Computed values

formula, system, theory, remark, ionization potential [eV]
In₃Sb₃Se₄S₂Te₃, nanosheet, GGA-PBEsol, doubtful, 5.71